Formula; Space group; Functional; Result
BiPO4; I4_1/a, no. 88; DFT-r2SCAN; hole mass (harmonic mean over directions) 1.022 m_e
CaGe2S3; P-3m1, no. 164; OFR2; hole mass (harmonic mean over directions) 0.204 m_e
alpha-Sn2P2O7; -; DFT-PBEsol; hole mass (harmonic mean over directions) 1.119 m_e
BaHfSe3; Amm2; TASK; "hole mass (harmonic mean over directions) 0.519 m_e; median energy of the optical transitions 4.509 eV"